Calculated properties

With r2SCAN, we obtain for the gamma-tellurium(IV) oxide(001) surface (P212121, orthorhombic) (outermost layer O, subsurface Te) an average surface stress (f_xx + f_yy)/2 (positive in tension) of 1.0 N/m.
Calculations on the orthorhombic MoMnAs2(010) surface (Pmn21, orthorhombic) (outermost layer As, subsurface MoMn) with r2SCAN yield an average surface stress (f_xx + f_yy)/2 (positive in tension) of 1.1 N/m.